DFT results

Hf4SeS7, ultrathin sheet by DFT-LDA => average nearest-neighbor distance 2.523 Å, height difference Δz between the highest and lowest atoms 3.059 Å, lattice parameter along the a axis 7.178 Å, average bond length from S to its 3 closest atoms 2.516 Å, average bond length from Se to its 3 closest atoms 2.646 Å
TlInS2-III in P63/mmc, (11-20) surface, 9.6 Å film by DFT (PBEsol) => average nearest-neighbor distance 2.637 Å, separation of the film's two opposite outermost atomic planes 8.053 Å, shortest interatomic distance 2.442 Å
GeSi2C2Sn in #156, (11-20) facet, 6.9 Å film by DFT-LDA => average nearest-neighbor distance 1.960 Å, separation of the film's two opposite outermost atomic planes 6.788 Å, shortest interatomic distance 1.774 Å
TiWGe in P-62m, (10-10) surface, 18.2 Å film by DFT (PBEsol) => average nearest-neighbor distance 2.555 Å, separation of the film's two opposite outermost atomic planes 16.45 Å, shortest interatomic distance 2.459 Å
hafnium(IV) oxide in #137, (1 0 0) facet, 10.7 Å film by DFT (PBEsol) => average nearest-neighbor distance 2.024 Å, separation of the film's two opposite outermost atomic planes 9.362 Å, shortest interatomic distance 1.994 Å
MnPdTe2 in #164, (10-10) facet, 14.3 Å film by DFT (PBEsol) => average nearest-neighbor distance 2.743 Å, separation of the film's two opposite outermost atomic planes 13.10 Å, shortest interatomic distance 2.716 Å
HfSnSe2Te2 in #10, ultrathin sheet, 1 layer by rVV10 => average nearest-neighbor distance 2.823 Å, height difference Δz between the highest and lowest atoms 3.767 Å, lattice parameter along the a axis 3.837 Å, lattice parameter b 7.168 Å
silicon ditelluride in #122, (1 1 0) facet, 6.7 Å film by DFT (PBEsol) => average nearest-neighbor distance 2.421 Å, separation of the film's two opposite outermost atomic planes 6.739 Å, shortest interatomic distance 2.333 Å
Al4P3Sb in #160, (11-20) facet, 6.0 Å film by DFT (PBEsol) => average nearest-neighbor distance 2.381 Å, separation of the film's two opposite outermost atomic planes 4.979 Å, shortest interatomic distance 2.321 Å
HfZrSi2 in #26, (0 1 0) facet, 10.6 Å film by DFT (PBE) => average nearest-neighbor distance 2.574 Å, separation of the film's two opposite outermost atomic planes 9.517 Å, shortest interatomic distance 2.424 Å
AlGaP2 in #156, (11-20) facet, 3.9 Å film by DFT (PBE) => average nearest-neighbor distance 2.306 Å, separation of the film's two opposite outermost atomic planes 2.295 Å, shortest interatomic distance 2.305 Å
ScPdZn in #63, (1 0 0) facet, 6.4 Å film by DFT (PBEsol) => average nearest-neighbor distance 2.635 Å, separation of the film's two opposite outermost atomic planes 4.133 Å, shortest interatomic distance 2.598 Å